Calculated properties

monoclinic Ta2Li (P21/m), lattice fixed to that of Ta2Cu by DFT-r2SCAN => lowest zone-centre optic mode frequency (negative when imaginary) 56.23 cm^-1
monoclinic mercuric cyanamide (P21/c) by rVV10 => lowest zone-centre optic mode frequency (negative when imaginary) 31.62 cm^-1
AuPd4In (P3m1) by DFT-PBEsol => lowest zone-centre optic mode frequency (negative when imaginary) 41.20 cm^-1, phonon contribution to the basal-plane electrical resistivity at room temperature 16.32 micro-ohm cm, c-axis electron-phonon resistivity at room temperature 23.69 micro-ohm cm, electron-phonon coupling constant λ 0.277, conduction-electron mean free path at room temperature 7.465 nm
cubic Ni2AuAg (Fm-3m) by AM05 => lowest zone-centre optic mode frequency (negative when imaginary) 138.4 cm^-1
Rb4RuO4 (C2/m), +2.25% shear strain between [100] and [010] by DFT-PBEsol => lowest zone-centre optic mode frequency (negative when imaginary) 73.23 cm^-1
trigonal GeBi4Te7 (P-3m1), (0001) biaxial strain, ε = -3% by r2SCAN+rVV10 => lowest zone-centre optic mode frequency (negative when imaginary) 12.91 cm^-1
orthorhombic CdZn3TeSSe2 (Amm2) by DFT-r2SCAN => lowest zone-centre optic mode frequency (negative when imaginary) 29.69 cm^-1
hexagonal Sc5C3N (P63mc) by DFT-r2SCAN => lowest zone-centre optic mode frequency (negative when imaginary) 40.77 cm^-1
CsMgSbBr6 (P312), at 6 GPa by DFT-r2SCAN => lowest zone-centre optic mode frequency (negative when imaginary) -46.46 cm^-1, average high-frequency dielectric constant 4.021, orientationally averaged refractive index in the long-wavelength limit 2.005, optical anisotropy Δn (n_e − n_o) -0.072
trigonal Zn2STe (P3m1) by CHGNet 0.3.0 (machine-learned potential) => lowest zone-centre optic mode frequency (negative when imaginary) 29.83 cm^-1
monoclinic LaBrClI (Pm), applied [100]–[010] shear of +3.38% by DFT-HSE06 => lowest zone-centre optic mode frequency (negative when imaginary) 58.21 cm^-1
orthorhombic Y2PdZnAl4 (Amm2) by DFT-PBEsol => lowest zone-centre optic mode frequency (negative when imaginary) 102.8 cm^-1, electron-phonon coupling constant λ 0.293, conduction-electron mean free path at room temperature 7.119 nm
monoclinic In2Al3As4Sb (Cm) by DFT-r2SCAN => lowest zone-centre optic mode frequency (negative when imaginary) 52.66 cm^-1
monoclinic Sc4InAlN6 (C2/m) by PET-OMat-S (machine-learned potential) => lowest zone-centre optic mode frequency (negative when imaginary) 140.6 cm^-1, directionally averaged lattice thermal conductivity κ_L at room temperature 6.405 W/mK, Tr(κ_L)/3 at room temperature with zero isotopic mass variance 6.407 W/mK
cubic spinel MgV2O4, (001) biaxial strain, ε = +3% by DFT-r2SCAN (remark: not the ground state; doubtful: the result may have an error that comes from the set-up or the analysis) => lowest zone-centre optic mode frequency (negative when imaginary) -1426 cm^-1
rhombohedral MgCdZn2Te4 (R3m) by DFT-PBEsol => lowest zone-centre optic mode frequency (negative when imaginary) 26.36 cm^-1
MoSi2-type Au2Al (I4/mmm), -0.5% biaxial strain in the (001) plane by DFT-r2SCAN => lowest zone-centre optic mode frequency (negative when imaginary) 86.27 cm^-1
monoclinic Lu4PAsBiSb (P2/m), lattice fixed to that of Sc4PAsBiSb by DFT-r2SCAN => lowest zone-centre optic mode frequency (negative when imaginary) 65.19 cm^-1
rhombohedral Ba2LaTaO6 (R-3), (10-10) biaxial strain, ε = -2.4% by DFT-HSE06 => lowest zone-centre optic mode frequency (negative when imaginary) 73.09 cm^-1
Ca3LaFe4C4 (I4mm), -1.5% biaxial strain in the (100) plane by DFT-HSE06 => lowest zone-centre optic mode frequency (negative when imaginary) 89.52 cm^-1
trigonal Ti6N (P-31m), (0001) plane strained biaxially by +1.5%, remaining dimensions unchanged by DFT-PBEsol => lowest zone-centre optic mode frequency (negative when imaginary) 157.2 cm^-1
CsGdS2 (P63/mmc) by DFT-PBEsol => lowest zone-centre optic mode frequency (negative when imaginary) 36.80 cm^-1
rhombohedral BaHfP2 (R-3m) by PET-OMat-S (machine-learned potential) => lowest zone-centre optic mode frequency (negative when imaginary) 81.51 cm^-1
rhombohedral In3Ga2As2Sb3 (R3m) by GAM => lowest zone-centre optic mode frequency (negative when imaginary) 30.24 cm^-1